Calculated properties

- TlSr2CaCu2O7 (space group P4/mmm): r2SCAN electron occupation of the 6s subshell per thallium atom 1.0, centre of gravity of the occupied Tl 6s states with respect to the Fermi energy -5.32 eV, electron occupation of the 6p subshell per thallium atom 0.8, centre of gravity of the occupied Tl 6p states with respect to the Fermi energy -2.60 eV, electron occupation of the 3d subshell per copper atom 9.1, centre of gravity of the occupied Cu 3d states with respect to the Fermi energy -2.94 eV